Calculated properties

NbRh$_6$Sn (space group P4/mmm, no. 123) by r2SCAN meta-GGA -> bulk modulus 244 GPa
Sr$_4$RhGa (space group C2/c, no. 15) by r2SCAN meta-GGA -> resistivity times mean free path along worst axis 72.9 ×10⁻¹⁶ Ω m², spin polarisation of current -2 %
C2H6O6S2Zn (space group Cc) by HSE06 hybrid DFT -> calculated least direct gap 5.50 eV, calculated band gap with spin-orbit coupling 5.46 eV
BaHoAgSe$_3$ (space group Cmcm, no. 63) by r²SCAN+rVV10 shifted to the HSE06 gap (remark: 4f levels left out) -> calculated onset above band gap 0.43 eV, onset of direct absorption at 10 per μm 3.60 eV, direct absorption at 589 nm 0.00 per μm, efficiency of an ideal solar cell 0.5 μm thick by direct absorption 9.6 %
ZrVMo (space group Imma, no. 74) by r2SCAN meta-GGA -> resistivity times mean free path along worst axis 14.4 ×10⁻¹⁶ Ω m²
C16H15N3S2 (space group P-1) by r²SCAN+rVV10 -> nearest neighbours (H–N) 1.05 Å, nearest neighbours (C–H) 1.08 Å, nearest neighbours (C–N) 1.30 Å, nearest neighbours (C–C) 1.35 Å, nearest neighbours (C–S) 1.66 Å
ScOCl (space group Pmmn, no. 59) by r²SCAN+rVV10 shifted to the HSE06 gap -> refractive index at 589 nm (along a) 1.94, refractive index at 589 nm (along b) 1.83, refractive index at 589 nm (along c) 1.87
CoIrCuSi (space group F-43m, no. 216) by r2SCAN meta-GGA -> bulk modulus 228 GPa
Pb$_2$TeI$_2$ (space group P-3m1, no. 164) by r²SCAN with spin–orbit coupling -> valence spin splitting 0.00 meV, valence spin splitting coefficient α 0.00 eV Å, conduction spin splitting 0.00 meV, conduction spin splitting coefficient α 0.00 eV Å
LaMn3Ti4O12 (space group Im-3) by r²SCAN+U -> log moment slope with log volume 0.02, hydrostatic bulk modulus 209 GPa
Y$_3$RhSn$_3$ (space group C2/m, no. 12), tin-119 Mössbauer spectra by r2SCAN meta-GGA -> mean isomer shift against CaSnO3 or SnO2 1.81 mm/s
ScMnRh6 (space group P4/mmm) by r2SCAN meta-GGA -> mean Bader charge (Sc) 1.60 e, mean Bader charge (Mn) 0.93 e, mean Bader charge (Rh) -0.42 e